Computed values

Within RPBE on r2SCAN geometries, amorphous Ni₅₅W₄₅ with one W atom replaced by Ag (unweighted average over sites) (remark: the same calculation in r2SCAN missed its lab check; a learned potential made the glass; only 1 site gave a value; sites were chosen for an easy hop of the host's atom) is found to have a ΔEa vs W self-diffusion, vacancy hop (barrier difference − binding) of -0.98 eV.

amorphous W₃₆Si₁₄N₅₀ with one W atom replaced by Ge (unweighted average over sites) was studied in r²SCAN (remark: not checked against measurements; a learned potential made the glass; some hops end in hardly any well; only 1 site gave a value; sites were chosen for an easy hop of the host's atom), where its ΔEa vs W self-diffusion, vacancy hop (barrier difference − binding) equals -1.17 eV.